Simulation summary

| formula | space group | system | method | result |
|---|---|---|---|---|
| orthorhombic Ga3 Ge2 Ir1 Sc1 Y2 | Amm2, No. 38 | - | r2SCAN | Vzz(Ir) -5.08 ×10²¹ V/m²; η of the EFG at Ir 0.84; Ir NQCC (absolute value) 100 MHz; position of the highest-frequency peak in the iridium NQR spectrum 55.6 MHz |
| NaBC4O8 | Cmcm | at 300 K | r2SCAN | lattice thermal conductivity κL in the a direction 1.3 W/(m·K); κL along c 1.5 W/(m·K) |